DFT results

Q: What does DFT (LDA) give for an α-In2Se3-type monolayer of AlGaTe3 (Te-Al-Te-Ga-Te from the bottom) (the polar form is the one with its fourfold metal below, in the reversed form with its fourfold metal above, on the polar form's lattice) (remark: not checked against measurements; the polar form is unstable)?
A: The electrostatic potential step (vacuum above minus below) is 1.172 V.